Crystal & Space group & Case & Method & Result \\
\hline
WPt$_6$In & P4/mmm & neutral V$_{W}$ center, 32-atom cell, from the pure elements & r²SCAN & E$_f$ -0.09 eV \\
Y$_4$CuIn(010) surface & P2$_1$/m & 13.9 Å film & SCAN+rVV10 & work function Φ 2.83 eV \\